DFT results

- InNiGe (#216), (110) surface, d_slab = 10.4 Å: DFT-PBEsol electronic DOS in a window of about ±0.2 eV centered on the Fermi energy 0.484 states/eV per atom